cubic CuMn2Se4 (Fd-3m, cubic), up-up-down-down spin configuration by DFT (PBEsol) -> magnetic moment per atom 0.00 μ_B/atom
cubic CoNb (Pm-3m, cubic), in the CoV lattice by HSE06 hybrid DFT -> magnetic moment per atom 0.92 μ_B/atom